Computed values

[r2SCAN+U] Ni2VO7P in Cm, at a temperature of 300 K: median MFP of heat-carrying phonons = 24 nm, median speed of heat-carrying phonons = 3.5 km/s, median heat-carrier lifetime = 5.0 ps
[r2SCAN] AlCu2YSr2O7 in Ima2, at a temperature of 300 K: κ_ph ∥ a = 1.7 W/m·K, κ_lat (b axis) = 3.1 W/m·K, lattice part of the thermal conductivity along c = 3.9 W/m·K
[r2SCAN+U] RuCoLaO6 in P312 (remark: has imaginary modes; may be too low, without LO-TO splitting): maximum phonon wavenumber = 719 cm^-1
[HSE06] TiZn2O4 in P4_322, Ti 2p3/2 XPS peak: VBM-referenced binding energy (BE) = 455.49 eV